Simulation summary

formula & symmetry & case & theory & remark & result \\
\hline
non-crystalline GeO$_2$ & - & one NH3 molecule, guest in the most stable position of one cell, its centre 2.49 Å from the nearest atom of the empty glass, nearest guest–host pair H–O at 1.98 Å & r2SCAN on r2SCAN+rVV10 geometries & not checked against measurements; a learned potential made the glass & solution energy (from the free gas, negative if bound) -0.97 eV \\
amorphous InGaZnO$_4$ bearing 6.9 OH groups per square nanometer & - & surface Ga atom (bonded to 4 O, and to O of the adsorbate; 2.3 Å below the adsorbate-free surface's top heavy atom) beside the adsorbed product of the step O-SnMe(NMe2)2* + H2O → O-SnMe(NMe2)(OH)* + HNMe2 (earlier: SnMe(NMe2)3 binds at O-H and loses NMe2 as HNMe2), θ = 0.86 nm⁻² & r2SCAN+rVV10 & one small patch, and a learned potential made the glass; the surface is metastable, as it has a lower form; the product may have lower forms & shortest bond length Ga-O 1.87 Å; longest bond length Ga-O 1.96 Å; bond length Ga-O (to the adsorbate) 2.25 Å \\
WC-type TaN & - & diffusion of N-site As via N vacancies, path: the lowest for long-range travel within one plane & RPBE & a rival form or path lies close; a doubtful electronic state; not checked against measurements & lowest principal value of the saddle's elastic dipole less the ground state's orientation average (positive if it expands the crystal) 0.4 eV; middle principal value of the saddle's elastic dipole less the ground state's orientation average (positive if it expands the crystal) 2.2 eV; highest principal value of the saddle's elastic dipole less the ground state's orientation average (positive if it expands the crystal) 10.4 eV \\
bare Pt(111) & - & band of the antisymmetric Pt-O stretch of O bonded to three Pt (2 modes per cell) at the reacting site after the step RuO4 → RuO3* + O*, 1.1 nm² cell & PBEsol & the product may have lower forms & mean length of the stretching bonds 2.032 Å \\
clean W(110) & - & O atom (in CO; bonded to C, and to 2 W of the surface) of reacted COS (split into CO (on W) and S (on W)), θ = 0.88 nm⁻² & PBEsol ΔSCF on r2SCAN+rVV10 geometries & its lab check passed, but had no case like this; other products may be lower & core-level O 1s binding energy (from the Fermi level, calibrated to one measured line) 531.89 eV \\
volume diffusion of manganese in copper & - & - & RPBE+D4 & the same calculation in r2SCAN missed its lab check & energy of the substitutional Mn above the most stable state of Mn there 0.00 eV; energy of the pair of substitutional Mn and a vacancy on Cu sites above the most stable state of Mn there 1.69 eV \\
α-Al$_2$O$_3$(0001) with mixed termination after chlorination, 5.1 terminal Cl and 5.1 bridging OH per square nanometre & - & Si atom (in SiH3; bonded to 3 H, and to 3 O of the surface) of the adsorbed product of the step O-H* + SiH3(NiPr2) → O-SiH3* + HNiPr2, θ = 0.73 nm⁻² & r2SCAN ΔSCF on r2SCAN+rVV10 geometries & its lab check passed, but had no case like this; the product may have lower forms & core-level Si 2p3/2 binding energy (from the vacuum level of the adsorbate-free surface, calibrated to one measured line) 108.40 eV \\
SiC & #186 & F replacing C at the Si-core Frank partial of vacancy type, 4H, 1/4[0001] Burgers vector, ⟨11-20⟩ line, (0001) fault, lowest core configuration found, one defect per 12.3 Å of dislocation line & r2SCAN & this method missed its lab check in Si & binding energy to the dislocation (positive if they attract, Fermi level 0.57 eV above the valence band) 2.39 eV; binding energy to the dislocation (positive if they attract, Fermi level 1.74 eV above the valence band) 3.30 eV \\
ScAl & #221 & K on the Sc site & r2SCAN & - & Bader charge of K 0.52 e; magnetic moment of K 0 μB; relaxation volume 15.0 Å³; shortest K-Al distance 3.08 Å; shortest K-Sc distance 3.32 Å \\
amorphous Ga-Zn mixed oxide with a molar Ga-to-Zn ratio of 1:1 & - & O atom (bonded to 2 Ga and 1 Zn at 1.83 to 1.95 Å) (the higher in coupling of 2 such), non-defective cell, melt-quench realization 3 & HSE06 on r2SCAN geometries & such values missed their lab check; a learned potential made the glass & quadrupole coupling C_Q of ¹⁷O 5.31 MHz \\
Ru$_2$Al$_3$ & #139 & Zn diffusion via vacancies, replacing aluminum, with an aluminum-site vacancy as its partner & r2SCAN & not checked against measurements & solute-vacancy binding energy (positive if they attract) 0.01 eV \\
polar orthorhombic HfO$_2$ (space group 29) with cation-site Be at 3.12% and compensating O vacancies on 1.56% of the O sublattice & - & (111) film with ε$_{xx}$ = ε$_{yy}$ = 0% in the film plane, one Hf$_{31}$BeO$_{63}$ SQS supercell, all polar units switched together via the tetragonal phase & r2SCAN+rVV10 & not checked against measurements; the tetragonal structure is distorted & switching barrier 59.2 meV per formula unit; energy of the reversed state relative to the start, with the dopants left in place 6.2 meV per formula unit; spontaneous polarization (half the charge switched along c) 50.3 μC/cm²; spontaneous polarization (normal to the film) 29.4 μC/cm² \\
gaseous CuCp & - & name: (cyclopentadienyl)copper & binary-encounter-Bethe (BEB) theory on G0W0 levels//ωB97X-D3(BJ) & not checked against measurements & total electron-impact ionization cross section at 8 eV 0.0925 Å²; total electron-impact ionization cross section at 10 eV 0.626 Å²; total electron-impact ionization cross section at 12 eV 1.38 Å²; total electron-impact ionization cross section at 15 eV 3.03 Å²; total electron-impact ionization cross section at 20 eV 6.07 Å²; total electron-impact ionization cross section at 30 eV 10.7 Å² \\
Ir(111)-(2×2) with 0.25 ML of O in fcc sites & - & F atom (bonded to C, and to Ir of the surface) of intact adsorbed CF3, θ = 0.98 nm⁻² & r2SCAN ΔSCF on r2SCAN+rVV10 geometries & not checked against measurements; a bond of the surface opens & core-level F 1s binding-energy shift (relative to F bonded to H in gaseous HF, after adding the adsorbate-free surface's work function) -3.21 eV; initial-state part of the F 1s shift (relative to F bonded to H in gaseous HF, after adding the adsorbate-free surface's work function) 1.49 eV; final-state (screening) part of the F 1s shift (relative to F bonded to H in gaseous HF, after adding the adsorbate-free surface's work function) -4.70 eV \\
F⁻-induced Si–O bond scission in the SiO$_2$ model cluster Si(OH)F$_2$-OSiH$_3$ in water & - & with 4 extra explicit water molecules and 1 M etchant, via an associative route & ωB97M-V/SMD//B3LYP-D4 & this method missed its lab check & electronic energy of the fourth transition state relative to the separated reactants (H transfer) -37.3 kJ/mol; electronic energy of the fourth intermediate relative to the separated reactants (adduct) -54.0 kJ/mol; electronic energy of the fifth transition state relative to the separated reactants (Si-O breaks) -52.8 kJ/mol; electronic energy of the product complex relative to the separated reactants -81.7 kJ/mol \\
pristine InAs(110) & - & band of the antisymmetric Mo-O stretch of O bonded to In and Mo (one mode per cell) at the reacting site after the step MoO2Cl2 → MoO2Cl* + Cl*, slab model with a cell area of 1.6 nm² & PBEsol & not checked against measurements; the product may have lower forms & infrared intensity (per cell, field normal to the surface) 0.0 km/mol \\
zinc-blende InP & - & Se–vacancy defect pair (Se$_\text{P}$–V$_\text{In}$), most stable geometry for each charge state & HSE06 & the spin is unsure & change in formation energy at a hydrostatic volume change of -1.5% (charge 0) -31 meV; change in formation energy at a hydrostatic volume change of +1.5% (charge 0) 5 meV; change in formation energy at -2% biaxial strain in the (001) plane in the most favourable orientation (charge 0) -107 meV; change in formation energy at +2% biaxial strain in the (001) plane in the most favourable orientation (charge 0) -46 meV; change in formation energy at -1% strain under uniaxial stress along [110] in the most favourable orientation (charge 0) -25 meV; change in formation energy at +1% strain under uniaxial stress along [110] in the most favourable orientation (charge 0) -19 meV \\
amorphous In-Ga mixed oxide with a molar In-to-Ga ratio of 1:5 & - & 13 non-hydroxyl O atoms (those within 4 Å of the defect) at interstitial H (charge -1; as a hydroxyl; nearest metals Ga at 2.6 Å, Ga at 2.6 Å, Ga at 2.8 Å, Ga at 2.8 Å and In at 3.0 Å) & r2SCAN & not checked against measurements; a learned potential made the glass; the structure isn't a minimum in HSE06; metals trap two of the electrons, and in HSE06 such forms are almost never as stable as charge +1; includes a lasting rearrangement of the glass; without the cell's charged background, about 0.2 eV higher per unit of positive charge & mean initial-state O 1s binding-energy shift (relative to the same atoms without the defect) 0.15 eV \\
β-Si3N4(0001) with 6.0 NH2 and 6.0 NH per nm² & - & band of the torsion of NH2 bonded to Hf (mixed with the wag of NH2 bonded to Hf; rock of NH2 bonded to Hf; one mode per cell) at the reacting site after the step N-Hf(NH2)(NEtMe)2* + NH3 → N-Hf(NH2)2(NEtMe)* + HNEtMe (earlier: Hf(NEtMe)4 binds at N-H and loses NEtMe as HNEtMe, then NH3 replaces the grafted group's NEtMe with NH2, releasing HNEtMe), 1.5 nm² cell & PBEsol & not checked against measurements; the product may have lower forms; less sure, as it couples to atoms that were held & infrared intensity (per cell, field normal to the surface) 0.4 km/mol \\
clean Pd(111) & - & reacted O3 (split into O2 (on Pd) and O (on Pd)), θ = 0.95 nm⁻² & r2SCAN on r2SCAN+rVV10 geometries & other products may be lower & work function with the adsorbate 5.61 eV \\
α-cristobalite SiO$_2$(101) with a single-silanol density of 4.9 nm⁻² & - & gain peak (mostly the O-H stretch of hydrogen-bonded OH bonded to Si; the lower in wavenumber of 2 such) in the infrared difference spectrum (after less before, reacting groups only, field normal to the surface, 20 cm-1 line width) of the step O-SiMe3* + SiH2(NEt2)2 → O-SiH2(NEt2)* + SiMe3(NEt2) (earlier: SiMe3(NMe2) binds at O-H and loses NMe2 as HNMe2), slab model with a cell area of 1.6 nm² & r2SCAN+rVV10 & not checked against measurements; the product may have lower forms & infrared intensity gained (per cell, as that of one line of the same height) 610 km/mol \\
zinc-blende GaAs & F-43m & Ga on As's site next to Mg on Ga's site, charge -1, atom: Ga with 3 Ga at 2.38 Å and 1 Mg at 2.93 Å, part of the defect & r2SCAN & - & Bader charge of Ga (ground state) -0.12 e; change in the Bader charge of Ga (from the perfect crystal) -0.79 e \\
Si(100)-(2×1), with one F on each dimer atom & - & etch step (*Ge)(*Si)(*SiF)SiF + F(g) → (*Ge)(*SiF)SiF2 + *Si• (F• breaking the Si-Si back bond; Ge in place of one of the site's Si neighbours), 1.18 nm² cell & r2SCAN+rVV10 & - & change in the cell's outward dipole (after the step, with any gaseous product gone, from the surface before the step) -0.02 e Å \\
an O vacancy with added 2 H near the interface of Al2O3 on GaN(0001) & - & 1.1 Å into the amorphous Al2O3 from interface 1, the Ga face, (0001), of GaN against Al2O3 & HSE06 & one site in one model & net spin moment (charge state 0) 0.00 μB \\